Computed values

Al₂SiSe (#122) by r²SCAN → shear modulus 35.9 GPa, Young's modulus 91.0 GPa, Poisson ratio 0.27, density 2.85 g/cm³, hydrostatic bulk modulus 65.5 GPa, universal anisotropy index 0.51